[HISS + one-dimensional multiphonon theory with HSE06 coupling] monoclinic ZrO2 (P21/c), Y on Zr's site, net spin 2 μB at charge +1 and 1 μB at charge 0, in a metastable form at charge +1 (remark: the same atoms are lower as another defect; the host also self-traps holes; from an extrapolated curve; near or past the s-wave limit, so it only shows fast capture; such values missed their lab check badly, and real capture can be far faster): direct multiphonon hole capture cross-section at 300 K, charge state 0 = 2.5e-14 cm²
[HSE06 + one-dimensional multiphonon theory] MgO (Fm-3m), vacancy of Mg, net spin 1 μB at charge -1 and 0 μB at charge -2 (remark: from an extrapolated curve; near or past the s-wave limit, so it only shows fast capture; such values missed their lab check badly, and real capture can be far faster): direct multiphonon hole capture cross-section at 300 K, charge state -2 = 6.4e-13 cm², direct multiphonon hole capture cross-section at 150 K, charge state -2 = 1.3e-12 cm², direct multiphonon hole capture cross-section at 450 K, charge state -2 = 4.2e-13 cm², Cp (300 K, direct multiphonon capture, defect charge q = -2 before capture) = 5e-06 cm³/s, local Arrhenius activation energy of the cross-section for capturing a hole at charge -2, near 300 K = -0.03 eV
[HISS + one-dimensional multiphonon theory with HSE06 coupling] wurtzite aluminium nitride (#186), nitrogen interstitial (N(i)), total spin moment of 1 μB in the +2 charge state and 2 μB in the +1 charge state (remark: other routes probably dominate; depends on where the coupling is taken; such values missed their lab check badly, and real capture can be far faster): direct multiphonon hole capture cross-section at 300 K, charge state +1 = 2.8e-20 cm²
[HSE06 + one-dimensional multiphonon theory] monoclinic indium gallium zinc oxide (#10), nitrogen-vacancy pair (N(O)–V(Zn)), cations ordered, before electron capture at the O site with 3 In + 1 Zn (2.12 Å mean bond length), after it at the O site with 2 Ga + 2 Zn (1.99 Å mean bond length), net moment 0 μB at charge +3 and 1 μB at charge +2 (remark: it has rearranged away from the named sites; the same atoms are lower as another defect; from an extrapolated curve; other routes probably dominate; such values missed their lab check badly, and real capture can be far faster): direct non-radiative multiphonon capture cross-section for electrons at 300 K, defect initially in charge state +3 = 8.6e-15 cm², direct non-radiative multiphonon capture cross-section for electrons at 150 K, defect initially in charge state +3 = 2e-14 cm², direct non-radiative multiphonon capture cross-section for electrons at 450 K, defect initially in charge state +3 = 5e-15 cm², nonradiative electron capture coefficient at 300 K, direct multiphonon emission, for a center initially in charge state +3 = 2e-07 cm³/s, activation energy of the electron capture cross-section near 300 K, charge state +3 = -0.03 eV
[HSE06 + one-dimensional multiphonon theory] monoclinic hafnium(IV) oxide (#14), nitrogen-tantalum pair (N(O)–Ta(Hf)), O site surrounded by 4 Hf atoms averaging 2.20 Å away, m_tot(q = -1) = 1 μB, m_tot(q = -2) = 2 μB (remark: the pair isn't bound at some charges; such values missed their lab check badly, and real capture can be far faster): direct non-radiative multiphonon capture cross-section for electrons at 300 K, defect initially in charge state -1 = 4.6e-19 cm², direct non-radiative multiphonon capture cross-section for electrons at 150 K, defect initially in charge state -1 = 5.5e-20 cm², direct non-radiative multiphonon capture cross-section for electrons at 450 K, defect initially in charge state -1 = 1.5e-18 cm², nonradiative electron capture coefficient at 300 K, direct multiphonon emission, for a center initially in charge state -1 = 4.3e-12 cm³/s, activation energy of the electron capture cross-section near 300 K, charge state -1 = 0.08 eV
[HISS + one-dimensional multiphonon theory with HSE06 coupling] beta-Ga2O3 (C2/m), Ir on Ga's site, on the Ga site with 6 O neighbours at a mean 2.00 Å, net spin 1 μB at charge +1 and 0 μB at charge 0 (remark: the host also self-traps holes; from an extrapolated curve; such values missed their lab check badly, and real capture can be far faster): direct multiphonon hole capture cross-section at 300 K, charge state 0 = 1.4e-24 cm²
[HSE06 + one-dimensional multiphonon theory] 4H-carborundum, aluminum-silicon pair (Al(Si)–Si(C)), on the quasi-cubic site of C and the quasi-cubic site of Si, net spin 0 μB at charge +1 and 1 μB at charge 0 (remark: such values missed their lab check badly, and real capture can be far faster): direct multiphonon hole capture cross-section at 300 K, charge state 0 = 2.4e-17 cm², direct multiphonon hole capture cross-section at 150 K, charge state 0 = 2.8e-17 cm², direct multiphonon hole capture cross-section at 450 K, charge state 0 = 2.4e-17 cm², Cp (300 K, direct multiphonon capture, defect charge q = 0 before capture) = 2.2e-10 cm³/s, local Arrhenius activation energy of the cross-section for capturing a hole at charge 0, near 300 K = 0.00 eV